Calculated properties

Calculations on a neutral native Sr interstitial in NaSrCuF6 (P312, #149) (27-atom host supercell) with r2SCAN+rVV10 yield a net spin moment of the cell of 4 μB and a largest spin moment on one atom of 1.230 μB.
Calculations on Mo3Co (Pm-3n, #223) with MVS yield a density of states within about 0.4 eV of the Fermi level of 0.898 states/eV per atom, a spin polarisation near the Fermi level of -15.67 % and a largest spin moment on one atom of 1.775 μB.
With DFT (PBEsol), we obtain for the neutral F vacancy in Cs2MnF2Cl4 (I4/mmm, #139) (36-atom host supercell) a net spin moment of the cell of 13 μB and a largest spin moment on one atom of 3.278 μB.
Calculations on Ta substituting for Ti in TiNiAl5 (R3m) (1 in 4) with AM05 (remark: doubtful: it includes the strain energy of another functional's geometry) yield a substitution energy of 0.28 eV.
With DFT (PBEsol), we obtain for Ba2CaAu (R3m, #160) a lowest optical phonon at the zone centre (negative if imaginary) of 25.36 cm⁻¹.
Calculations on a (0001)-oriented surface of MnFe2Ni2 (R-3m, #166) (thickness t = 12.0 Å) with DFT-LDA yield a work function of 4.93 eV.
With DFT-LDA, we obtain for spinel Mg2VO4 a density of states within about 0.4 eV of the Fermi level of 0.378 states/eV per atom, a spin polarisation near the Fermi level of 97.44 % and a largest spin moment on one atom of 0.923 μB.
Calculations on the (100) surface of SrRuSn3 (I4mm) (7.2 Å film) with r2SCAN meta-GGA yield a surface energy of 0.80 J/m2.
With HSE06 hybrid DFT, we obtain for a (100)-oriented surface of Ag2SnS2Se (Cmc2_1, #36) (thickness t = 12.2 Å) a calculated smallest direct gap of 1.854 eV.
Calculations on a neutral O interstitial in TaNb3C2N2 (P-6m2) (32-atom cell) with r2SCAN meta-GGA yield a largest shift of a host atom of 0.247 Å.
With r2SCAN+D3(BJ)-ATM, we obtain for a (101)-oriented surface of Cs2TeI4 (I4/mmm, #139) (thickness t = 6.4 Å) a calculated smallest direct gap of 2.046 eV.
Calculations on TiTa2Ru4Al (P4/mmm, #123) with r2SCAN+SOC yield a density of states within about 0.2 eV of the Fermi level of 0.509 states/eV per atom.
Calculations on a (10-10)-oriented surface of Sc4PtNi2Au (R-3m, #166) (thickness t = 3.9 Å) with HSE03 (remark: doubtful: it includes the strain energy of another functional's geometry) yield a surface energy of 1.44 J/m2.
With optPBE-vdW, we obtain for a (010)-oriented surface of ordered PbS0.2Se0.4Te0.4 (C2/m, #12) (thickness t = 4.4 Å) (remark: doubtful: it includes the strain energy of another functional's geometry) a surface energy of 0.31 J/m2.
With DFT-LDA, we obtain for a (11-20) thin film of ScCu4P2 (slab thickness of about 8 Å, indexed in the ordered cell, Cu atoms nearest the surface replaced with Co) a density of states within about 0.2 eV of the Fermi level of 0.922 states/eV per atom, a spin polarisation near the Fermi level of -40.69 % and a largest spin moment on one atom of 1.058 μB.
With r2SCAN+SOC, we obtain for HfMoAs (P31m, #157) a density of states within about 0.4 eV of the Fermi level of 0.404 states/eV per atom.
Calculations on the (010) surface of LaPdCuSn2 (P21/m) (6.7 Å film) with HSE06 hybrid DFT yield a work function of 3.95 eV.
With HISS+SOC, we obtain for P substituting for As (next to 2 Ga and 2 In) in In2GaAlAs4 (P-4m2) (1 in 16) a calculated widest gap near the Fermi level of 1.469 eV and a calculated gap between filled and empty levels of 1.469 eV.
Calculations on a Hg-on-Al substitution (site 4 of 5) in InAl5As4Sb2 (P3m1, #156) (sublattice concentration 1/20) with vdW-DF2 (remark: doubtful: the moment doesn't fit the electron count, so bands are partly filled on this k-mesh) yield a net spin moment of the cell of 0.579 μB and a largest spin moment on one atom of 0.045 μB.
With DFT (PBEsol), we obtain for a Ti-on-Fe substitution in epsilon-FeSi (sublattice concentration 1/16) a lattice constant a of 4.435 Å, a mean distance from the doped site to its 13 nearest neighbours of 2.579 Å and a change in volume per atom of 2.170 %.
Calculations on Ga5AlN3As3 (P31m, #157) with r2SCAN meta-GGA yield a volume of 16.5 Å³/atom.
Calculations on Ca2SCl2 (R-3m, #166) with rev-vdW-DF2 yield a bulk modulus of 25 GPa.
Calculations on a neutral Pd-on-Mn antisite in MnPd2Ga (P4/mmm, #123) (32-atom supercell, elemental reference states) with PET-OMat-S (machine-learned potential) yield a formation energy of -0.42 eV.
With r2SCAN+SOC, we obtain for TiNb2Sn (P4_2/mmc, #131) (remark: doubtful: the average over energy may be far from the value at the Fermi level itself, and can even change the other way) a density of states within about 0.4 eV of the Fermi level of 1.174 states/eV per atom.
Calculations on a (010)-oriented surface of SrS2 (C2/c, #15) (thickness t = 11.2 Å) with DFT-LDA (remark: doubtful: it includes the strain energy of another functional's geometry) yield a surface energy of 0.86 J/m2.
Calculations on Ni6Cu2SnPb11 (Pm, #6) with DFT (PBEsol) yield a calculated band gap of 0.00 eV.
Calculations on Sb substituting for S (next to 3 Cd and 1 Mg) in Mg2Cd3HgS6 (Cm) (1 in 18) with SevenNet-l3i5 (machine-learned potential) yield a substitution energy of 2.28 eV.
With rMS-RPBEl, we obtain for a (001) thin film of TiCoGa2 (slab thickness of about 9 Å, indexed in the ordered cell, Ga atoms nearest the surface replaced with In) a work function of 3.74 eV.
Calculations on TiVO3 (R3c) with r2SCAN meta-GGA (remark: not the ground state) yield a largest spin moment on one atom of 2.294 μB and an energy of mixing from V2O3 and Ti2O3 in the R-3c structure of -59.10 meV/atom.
Calculations on Mg3RuRh2Sn3 (P-62m, #189) with DFT (PBEsol) yield a formation energy of -0.38 eV/atom.
Calculations on Ba2Ga3Si (P-6m2, #187) with r2SCAN meta-GGA yield a lattice constant a of 4.329 Å and a lattice constant c of 10.29 Å.
With GAM, we obtain for Hg2Zn5Cd3S2Te8 (P1) a hole mass (harmonic mean over directions) of 0.131 m_e and an energy of mixing from HgZn4STe4 and HgCd4STe4 in the I-4 structure of 3.403 meV/atom.